Simulation summary

* a-InGaZnO$_{4}$ at a low density of 4.75 g/cm³, Zn atom (neighbours O at 1.90, 1.91 and 1.97 Å; H at 1.78 Å; nearest metal Zn at 2.78 Å; 1.78 Å from the defect) at an O vacancy holding one H (charge +1; as H on metal; the missing O was bonded to 1 In and 3 Zn; nearest metals Zn at 1.9 Å, In at 1.9 Å, Zn at 2.0 Å, Zn at 3.1 Å and Zn at 3.2 Å): HSE06 ΔSCF on r2SCAN geometries (remark: not checked against measurements; a learned potential made the glass; without the cell's charged background, about 0.2 eV higher per unit of positive charge) zinc 2p core-level binding energy minus its mean value in the film without defects -0.03 eV